{"compound": "4H-carborundum", "system": "Hg replacing Si (HgSi), 4H crystal, hexagonal (h) silicon lattice site, Q = +1, electron spin 3/2, roughly C3v defect geometry", "method": "DFT-HSE06", "remark": "such values missed their lab check; not corrected for spin contamination; values under 150 MHz may be the supercell's", "DSS [MHz]": 82, "magnitude of the transverse zero-field splitting from dipolar spin-spin coupling alone [MHz]": 0.00}
{"compound": "amorphous oxide of In and Ga in the atomic ratio 1:5", "system": "O atom (bonded to 3 Ga at 1.90 to 2.10 Å), defect-free, melt-quenched sample 5", "method": "DFT-r2SCAN", "remark": "such values missed their lab check; a learned potential made the glass", "electric quadrupole coupling constant C_Q of the O-17 nucleus [MHz]": -3.33, "electric field gradient asymmetry parameter": 0.86}
{"compound": "(101) surface of α-cristobalite SiO₂ with 4.9 Q³ silanols/nm²", "system": "band of the O-H stretch of OH bonded to Hf and Ti (one mode per cell) at the reacting site after the step Hf-O-H* + TiCl4 → Hf-O-TiCl3* + HCl (earlier: HfCl4 binds at O-H and loses Cl as HCl, then H2O replaces the grafted group's Cl with OH, releasing HCl (three times)), computational cell 1.6 nm² in area", "method": "r2SCAN+rVV10", "remark": "such values missed their lab check in r2SCAN+rVV10; the product may have lower forms", "harmonic vibrational wavenumber ν̃ [1/cm]": 3799, "anharmonic wavenumber ν̃_anh (Morse approximation) [1/cm]": 3611, "ω_harm (D in place of H) [1/cm]": 2766}
{"compound": "unsupported (010) thin film of brookite-phase TiO₂ with 6 cation layers", "system": "indexed in a 9.2 × 5.4 × 5.1 Å basis, double-sided HF adsorption, 2 per side per 47 Å² cell", "method": "r2SCAN+rVV10", "remark": "not checked against measurements; sensitive to the arrangement of H; the k-mesh can miss a band edge", "IE (higher-E_vac face) [eV]": 8.37, "surface ionization potential on the side where the vacuum level lies lower [eV]": 7.99, "electron affinity Eea of the termination with the higher vacuum energy [eV]": 5.33, "electron affinity of the surface with the lower vacuum level [eV]": 4.94, "computed electronic band gap (counting any surface states) [eV]": 3.0}